Compound, Symmetry, Theory, Formation energy [eV atom⁻¹], measured
F3 Mo1, No. 221, r2SCAN+U, -2.77, -
CsRbVO3, Amm2, r2SCAN+U, -2.23, -
Co2 Nb1 Ti3, No. 42, DFT-PBE, -0.24, -
D8m W₅Si₃, -, DFT-r2SCAN, -0.16, formation enthalpy -134 kJ/mol (single crystal)